First-principles data

clean (111) facet of bixbyite-structured In₂O₃, surface In atom (bonded to 4 O, and to Cl of the adsorbate; 0.8 Å below the adsorbate-free surface's top heavy atom) beside reacted TiCl4 (split into Cl3Ti (on In and O) and Cl (on In)), areal coverage of 0.56 per square nanometer
functional: r2SCAN+rVV10
remark: other products may be lower
shortest In–O bond length: 2.09 Å
longest In–O bond length: 2.18 Å
d(In–Cl_ads): 2.63 Å